Computed values

According to r2SCAN+rVV10, a surface Ti atom (bonded to 8 Si, and to F of the adsorbate; 0.1 Å above the adsorbate-free surface's top heavy atom; one of 2 alike) beside intact adsorbed BF3 on bare, unpassivated (001) surface of the C54 polymorph of TiSi<sub>2</sub> (θ = 0.64 nm⁻²) (remark: the thin slab distorts; the surface is metastable, as it has a lower form) has a d<sub>min</sub>(Ti–Si) of 2.59 Å, a d<sub>max</sub>(Ti–Si) of 2.85 Å and a Ti–F bond length to the adsorbate of 2.20 Å.
At the LDA level, w-GaN with Be at 12.5% of the metal sites and charge-balancing vacancies at 4.17% of the N sites (cell and ions relaxed to zero stress, one Ga<sub>42</sub>Be<sub>6</sub>N<sub>46</sub> SQS cell, single ferroelectric domain) (remark: the same calculation in r2SCAN+rVV10 missed its lab check) shows a piezoelectric strain coefficient d<sub>33</sub> of 2.8 pm/V, a piezoelectric strain coefficient d<sub>31</sub> of -1.5 pm/V, a piezoelectric strain coefficient d<sub>15</sub> of -3.4 pm/V and a thin-film piezoelectric coefficient d33,f along c, substrate-clamped of 2.05 pm/V.